First-principles data

At the DFT-LDA level, orthorhombic ordered AlAs0.6Sb0.4 (space group Imm2) (remark: doubtful: it includes the strain energy of another functional's geometry) shows a ΔE_f of -0.31 eV/atom.

According to RPA@r2SCAN, Mo2PtNi (space group Pmm2) has a ΔE_f of -0.18 eV/atom.

According to HSE06 hybrid DFT, hexagonal WVSi2 (space group P-6m2) (remark: doubtful: it includes the strain energy of another functional's geometry) has a ΔE_f of -0.17 eV/atom.

According to MS1, Ba2S3 (space group Cmc21) has a ΔE_f of -1.77 eV/atom.

At the DFT (PBEsol) level, cubic Sc6AlGaN2 (space group Fm-3m) shows a ΔE_f of -1.21 eV/atom.

According to PET-OMat-S (machine-learned potential), Ta3MnRh4 (space group I4/mmm) has a ΔE_f of -0.42 eV/atom.

According to DFT-LDA, orthorhombic Li3RhO4 (space group Cmmm) (remark: not the ground state) has a ΔE_f of -1.78 eV/atom.

At the SevenNet-l3i5 (machine-learned potential) level, orthorhombic Sr2ThS4 (space group Cmmm) shows a ΔE_f of -2.08 eV/atom.